compound, space group, case, functional, result
trigonal Ga8HfMn3, "P3m1, trigonal", external pressure of 6 GPa, WC, density of states within about 0.4 eV of the Fermi energy 0.468 states/eV per atom; spin polarization around the Fermi energy 0.70 %; largest local magnetic moment (spin contribution) 3.405 μB
tetragonal AsNiPt5, "P4/mmm, tetragonal", -, PBEsol, density of states within about 0.4 eV of the Fermi energy 1.050 states/eV per atom; largest local magnetic moment (spin contribution) 0.789 μB
HfTiAu2Cu2In2, I-4, -, r2SCAN, density of states within about 0.4 eV of the Fermi energy 0.672 states/eV per atom
triclinic AgAu5HgPd2, "P-1, triclinic", "P-1 configuration, 100% heteroatomic pairs", r2SCAN-L, density of states within about 0.4 eV of the Fermi energy 0.330 states/eV per atom